Simulation summary

triclinic CaH2N4Sr3 (space group P1, #1)
functional: HSE06
electronic density of states near the Fermi level (within about 0.4 eV): 0.189 states/eV per atom
Sr2N2H–Ca2N2H mixing energy (C2/c endmembers as reference): 5.912 meV atom⁻¹

trigonal Ba2CF2N2 (space group P-3m1, #164)
functional: PBEsol
total (electronic + ionic) dielectric constant: 8

rhombohedral CsScSeTe (space group R3m, #160)
functional: PBEsol
bulk modulus K: 36 GPa

trigonal BaO6Rh2 (space group P-31m, #162), in the CaRh2O6 lattice
functional: r2SCAN+SOC
electronic density of states near the Fermi level (within about 0.2 eV): 0.483 states/eV per atom

monoclinic CsHSe (space group P2_1/m, #11)
functional: HSE06
calculated minimum direct energy gap: 3.693 eV

rhombohedral Cd2Mg5Te7 (space group R3m, #160)
functional: r²SCAN
enthalpy of formation: -0.9 eV atom⁻¹

orthorhombic NbSi6V2 (space group C222, #21)
functional: PBEsol
electronic density of states near the Fermi level (within about 0.2 eV): 0.512 states/eV per atom
Voigt–Reuss–Hill shear modulus: 150.2 GPa
E_Hill: 355.0 GPa
Poisson's ratio ν_H in the Hill approximation: 0.182
longitudinal acoustic velocity (polycrystalline average): 8.704 km s⁻¹
transverse sound velocity v_t of the polycrystalline aggregate: 5.428 km s⁻¹

MgLa2HfO6 (space group R-3)
functional: HSE06
calculated band gap E_g: 6.3 eV